crystal; symmetry; method; V/N [Å3/atom]
TiWPtCu; Pmmm; SCAN+rVV10; 14.1
Bi1 Zr3; P63/mmc; r²SCAN; 23.0